DFT results

Task: estimate the r²SCAN+U+rVV10 result for the (100) triclinic MnInF3 surface (P-1) (In termination above F).
Answer: magnetic moment within the atomic spheres of the uppermost Mn atoms 4.11 μ_B

Q: What does r²SCAN give for the (110) surface of Bi2O2(SeO4) (Ccce) (ending in O over Bi, from the bulk band edges)?
A: The conduction band minimum below the vacuum level is 4.1 eV.

Task: estimate the HSE result for N on C's site next to Sc on Si's site in 4H-SiC (P63mc).
Answer: E_bind for Fermi level at the valence band maximum (positive means attraction) 0.99 eV, E_bind for Fermi level in the middle of the gap (positive means attraction) 1.46 eV, E_bind for Fermi level at the conduction band minimum (positive means attraction) 1.46 eV and E_bind for neutral pair from neutral constituents (positive means attraction) 4.13 eV

Q: What does r²SCAN give for the (10-11) beta-tungsten silicide surface (Si termination above WSi, from the bulk band edges)?
A: The E_vac − E_VBM is 4.5 eV.

Q: What does r²SCAN give for a small hole polaron in tetragonal Ag2AlBS4 (I-4) (remark: no self-trapped carrier was found)?
A: The self-trapping energy is 0.00 eV.

Task: estimate the r²SCAN result for Pd and Zr on each other's sites in D024 ZrPd3 (P63/mmc) (charge: 0).
Answer: ΔE for site exchange of a nearby atom pair 2.83 eV

Task: estimate the r²SCAN result for the (100) orthorhombic YNiGe surface (Pnma) (Y termination above NiGe).
Answer: E_vac − EF 2.4 eV

Q: What does r²SCAN give for the (10-11) rhombohedral HfNi3 surface (R-3m) (2 Ni termination above Ni)?
A: The E_vac − EF is 4.6 eV.